Within DFT-PBEsol, InBiAsP (R3m) (4 + 4 superlattice) is found to have a volume of 23.4 Å³ per atom. Within DFT-r2SCAN, AuCuMg4Sr2 (C2/m) (2 + 2 superlattice) is found to have a volume of 25.7 Å³ per atom. LaYAu2O4 (P-3m1) (1 + 1 superlattice) was studied in DFT (LDA), where its calculated band gap equals 2.66 eV. Within MS-B86bl, RhCo4 (I4/m) is found to have a magnetic moment of 1.65 μB per atom. SnAlAg2Co4 (P4/mmm) (1 + 1 superlattice) was studied in MACE-MPA-0 (machine-learned potential) (remark: doubtful: it relaxed to a cell whose proportions differ from the given one's by over 8%), where its volume equals 13.9 Å³ per atom. MoWCr10 (Pmma) (2 + 2 superlattice) was studied in DFT-PBEsol, where its density of states within about 0.4 eV of the Fermi level equals 0.776 states/eV per atom. PtPdNi2Si2 (P4mm) (1 + 1 superlattice) was studied in RPA@r2SCAN, where its formation energy equals -0.59 eV per atom. NiCoPdPt3Ge6 (Pm) was studied in DFT-HSE06, where its volume equals 14.7 Å³ per atom. AuNiZrSi2 (I-4m2) was studied in DFT (LDA), where its density of states within about 0.4 eV of the Fermi level equals 0.388 states/eV per atom. Within PET-MAD-S 1.6 (machine-learned potential), Ti3Hf3Te4Se2 (R32) (2 + 2 superlattice) is found to have a volume of 21.0 Å³ per atom. SrZn2Bi2 (I4/mmm) was studied in DFT-PBEsol, where its calculated band gap equals 0.00 eV. PtCu3 (Pm-3m) was studied in vdW-DF-cx, where its density of states within about 0.4 eV of the Fermi level equals 0.447 states/eV per atom. Pt2Ir2PdV (C2/m) (1 + 1 superlattice) was studied in r2SCAN+SOC, where its calculated band gap equals 0.00 eV. Au2Cu2Cd2Pd (Pmm2) (1 + 1 superlattice) was studied in DFT-PBEsol, where its calculated band gap equals 0.00 eV. Within DFT-PBEsol, Bi4CuFe3Te4 (Pm) (remark: not the ground state) is found to have a volume of 29.2 Å³ per atom. Ca2CdZnSe4 (Pmm2) was studied in DFT-r2SCAN, where its hole mass (harmonic mean over directions) equals 1.507 m_e. Within DFT-PBEsol, MoCa2SeO8 (I-4) (1 + 1 superlattice) is found to have a volume of 12.6 Å³ per atom. AgMgP (P4/nmm) was studied in r2SCAN0, where its volume equals 17.5 Å³ per atom. Within PET-OMAD-S (machine-learned potential), In6AuAgLa2 (P4mm) (1 + 1 superlattice) is found to have a formation energy of -0.43 eV per atom. Ag2Zn2FeHf (Imm2) (1 + 1 superlattice) was studied in PBEsol+DMFT, where its largest lasting moment of a d shell in the paramagnet equals 2.043 μB and its largest instantaneous moment of a d shell equals 2.437 μB. Within WC, A15 V3Au (Pm-3n) is found to have a density of states within about 0.4 eV of the Fermi level of 1.409 states/eV per atom. Within PET-MAD-S 1.6 (machine-learned potential), ordered Ba0.5Ca0.5Pt2BiSb (P2_1/m) (2 + 2 superlattice) is found to have a bulk modulus of 83 GPa. ordered Cd0.5Hg0.5As2 (F222) was studied in DFT-r2SCAN, where its density of states within about 0.4 eV of the Fermi level equals 0.087 states/eV per atom. Within DD-r2SCANH, FrCsPtH2 (P4/mmm) (2 + 2 superlattice) is found to have a calculated band gap of 2.62 eV. BiGa2Sb (P-4m2) (3 + 3 superlattice) was studied in DFT-r2SCAN, where its volume equals 30.4 Å³ per atom. Within DFT-r2SCAN, Cu2EuBaSe2F2 (P4mm) (1 + 1 superlattice) is found to have a magnetic moment of 0.87 μB per atom. Within r2SCAN+rVV10, PtNiO4 (P-3m1) (3 + 3 superlattice) is found to have a volume of 10.6 Å³ per atom. CrCuTe2 (R-3m) was studied in DFT-HSE06, where its magnetic moment equals 0.75 μB per atom. Within DFT-PBEsol, AlWNbTa (P4/mmm) (2 + 2 superlattice) is found to have a formation energy of -0.11 eV per atom. Within DFT-r2SCAN, PtCeSi (I4_1md) is found to have a density of states within about 0.4 eV of the Fermi level of 2.447 states/eV per atom. Within DFT-PBEsol, AlInNSb (P-4m2) is found to have a density of states within about 0.4 eV of the Fermi level of 0.281 states/eV per atom. Within PET-MAD-S 1.6 (machine-learned potential), TiCu4GeSe3S3 (Cm) (1 + 1 superlattice) is found to have a volume of 19.9 Å³ per atom.